trigonal Cd5ZnSe3Te3 (P3m1) / Stillinger-Weber (force field) / elastic constant C44 23.39 GPa / Poisson's ratio ν_H in the Hill approximation 0.284 / longitudinal wave velocity of the polycrystalline aggregate 3.783 km s⁻¹ / transverse elastic wave velocity in the polycrystal 2.078 km s⁻¹ / elastic Debye temperature θ_D 222.3 K